- cubic Al2In6O in Fm-3m, in the unit cell of Sc6Al2O: DFT (r2SCAN) mean distance to the nearest neighbour 2.445 Å, mean distance from the In site to its first shell of neighbours 2.251 Å